Calculated properties

With r²SCAN+rVV10, we obtain for an α-In2Se3-type monolayer of In2SSe2 (Se-In-S-In-Se from the bottom) (uniform polarization reversal at fixed lattice, at the transition state) (remark: not checked against measurements) a shortest In-S distance (In with 6 neighbors) of 2.57 Å, a longest In-S distance (In with 6 neighbors) of 3.33 Å, a shortest In-Se distance (In with 6 neighbors) of 2.62 Å and a longest In-Se distance (In with 6 neighbors) of 2.69 Å.